the LiNbFeSn(110) surface (F4̄3m, no. 216) (thickness t = 8.6 Å) was studied in DFT-PBEsol, where its net spin moment equals 0.2 μB/atom.

Within DFT-HSE06, Ba₃MoO₆ (P2₁/c, no. 14) is found to have a calculated widest band gap in the vicinity of the Fermi level of 3.583 eV and a calculated electronic gap between occupied and empty levels of 3.583 eV.

Within DFT-PBEsol, In substituting for Cd (site 2 of 4) in MgCd4S2Se3 (Cm) (1 in 12) (remark: doubtful) is found to have a substitutional energy of 0.7 eV.

Rh2ZnSn4 (R-3m) was studied in DFT-PBEsol (remark: without LO-TO splitting), where its ω_max(Γ) equals 227 1/cm.

Within r²SCANh, Na₂ScSbSe₄ (P2/m, no. 10) is found to have a calculated widest band gap in the vicinity of the Fermi level of 1.988 eV and a calculated electronic gap between occupied and empty levels of 1.988 eV.

Ga₄AlBAs₄Sb₂ (Cm, no. 8) was studied in DFT-PBEsol, where its average electron effective mass equals 0.05 m₀.

Ca₄PdIn (C2/c, no. 15) was studied in DFT-r2SCAN, where its volume per atom equals 30 Å³ per atom.

A neutral vacancy on the Ag sublattice (V_{Ag}) (site 1 of 2) in LaAg₄Zn₈ (C2/m, no. 12) (26-atom supercell, referenced to the pure elements) was studied in PET-OMat-S (machine-learned potential), where its defect formation enthalpy ΔHf equals 0.6 eV.

Within DFT-PBEsol, TaCuGe (Pnma, no. 62) (remark: without LO-TO splitting) is found to have an ω_max(Γ) of 280 1/cm.

Within r²SCAN+D3(BJ)-ATM, a Pt substitutional on Cu (Pt_{Cu}) in Rh₄CuZnGa₂ (P4/mmm, no. 123) (sublattice concentration 1/4) is found to have a density of states within about 0.4 eV of the Fermi energy of 0.581 states/eV per atom.

Ti₆VRh₅ (Cmmm, no. 65) was studied in DFT-PBEsol, where its lowest zone-center optical phonon frequency (negative if imaginary) equals 117.4 1/cm.

Sc₅TiIn₆ (Immm, no. 71) was studied in DFT-HSE06, where its net spin moment equals 0.3 μB/atom.

A neutral Zr-on-Pb antisite in Tl2PbZrS4 (C2/c) (32-atom cell, from the pure elements) was studied in PET-OMat-S (machine-learned potential), where its defect formation enthalpy ΔHf equals -1.1 eV.

A (11-20) film of NiAuIn2 (about 8 Å thick, with Ag for the outermost In) was studied in MGGAC, where its work function φ equals 4.4 eV.

HfZrNbS₆ (P312, no. 149) was studied in rVV10, where its ΔHf equals -1.5 eV/atom.

CaSn₃Se₄ (Pm3̄m, no. 221) was studied in DFT-PBEsol, where its Hill-averaged shear modulus GH equals 29.50 GPa, its VRH Young's modulus equals 75.08 GPa, its Poisson's ratio from the Hill-averaged bulk and shear moduli equals 0.273, its aggregate compressional wave velocity VP equals 4.092 km/s, its aggregate shear-wave velocity VS equals 2.288 km/s and its Debye temperature from elastic constants equals 255.2 K.

Within r²SCAN+D3(BJ), a neutral As vacancy (next to 3 Al and 1 In) in In4Al3P4As3 (P1) (28-atom cell) is found to have a total magnetization of the cell of 0.966 μ_B and a largest local magnetic moment (spin contribution) of 0.092 μ_B.

A W substitutional on Cr (W_{Cr}) in CrPt₂Ni (P4/mmm, no. 123) (dopant: W, 12.5%) was studied in DFT-PBEsol, where its density of states within about 0.4 eV of the Fermi energy equals 1.088 states/eV per atom, its spin polarization near EF equals 57.28 %, its total magnetization of the cell equals 18.54 μ_B and its largest local magnetic moment (spin contribution) equals 2.717 μ_B.

The (101) surface of Ni4Au3 (I4/mmm) (8.2 Å film) was studied in DFT-r2SCAN, where its work function φ equals 4.9 eV.

Within vdW-DF-cx, the (110) surface of PdNiZnIn (F-43m) (8.7 Å film) (remark: doubtful: it includes the strain energy of another functional's geometry) is found to have an E_surf of 1.3 J/m2.

Within DFT-HSE06, the ZrSi2-type HfGe₂(110) surface (thickness t = 7.3 Å) (remark: doubtful: it includes the strain energy of another functional's geometry) is found to have an E_surf of 1.6 J/m2.

Within r²SCAN+D3(BJ), the neutral O interstitial (Oᵢ) in In₇GaAs₆Sb₂ (Pm, no. 6) (32-atom supercell, referenced to the pure elements) is found to have a defect formation enthalpy ΔHf of -1.2 eV.

Within DFT-PBEsol, a neutral vacancy on the Cs sublattice (V_{Cs}) in CsAgF₃ (Cmmm, no. 65) (30-atom supercell, referenced to the pure elements) is found to have a defect formation enthalpy ΔHf of 4.9 eV.

AlBN2 (Pc) was studied in DFT-r2SCAN, where its volume per atom equals 9 Å³ per atom.

An Al substitutional on Ge (Al_{Ge}) in Mg₂Rh₅B₂Ge (P4/mbm, no. 127) (sublattice concentration 1/4) was studied in PET-OMAD-S (machine-learned potential), where its substitutional energy equals -0.7 eV.

Within TM, the Fe₂PtNi(100) surface (I4̄m2, no. 119) (thickness t = 7.3 Å) is found to have a density of states within about 0.2 eV of the Fermi energy of 0.835 states/eV per atom, a spin polarization near EF of -56.15 % and a largest local magnetic moment (spin contribution) of 3.031 μ_B.

Sc₄Rh₈TlInAl₂ (I4/mmm, no. 139) was studied in DFT-HSE06, where its volume per atom equals 16 Å³ per atom.

In₆GaAsP₂Sb₄ (Cm, no. 8) was studied in PET-MAD-S 1.6+D3(BJ) (machine-learned potential), where its ΔHf equals -0.2 eV/atom.

A neutral Al-on-In antisite (Al_{In}) in InAl₃P₂As₂ (P3m1, no. 156) (supercell size: 72 atoms) was studied in PBEsol0, where its calculated widest band gap in the vicinity of the Fermi level equals 2.950 eV and its calculated electronic gap between occupied and empty levels equals 2.950 eV.

InGa4P2Sb3 (R3m) was studied in MACE-MPA-0 (machine-learned potential), where its Hill-averaged shear modulus GH equals 26.39 GPa, its VRH Young's modulus equals 68.17 GPa, its C11 equals 94.60 GPa, its C12 equals 36.81 GPa, its C13 equals 30.20 GPa and its C33 equals 107.8 GPa.

Within DFT-r2SCAN, a (110)-oriented slab of Zr₈Sn (parent-cubic {100} orientation, with a thickness of about 14 Å) is found to have a density of states within about 0.2 eV of the Fermi energy of 1.494 states/eV per atom.

the Ca₂Zn₃Al(010) surface (Cm, no. 8) (thickness t = 8.9 Å) was studied in DFT-r2SCAN, where its average nearest-neighbor distance ⟨dNN⟩ equals 2.739 Å, its film thickness measured between the outermost atomic centers equals 6.869 Å and its smallest interatomic separation equals 2.562 Å.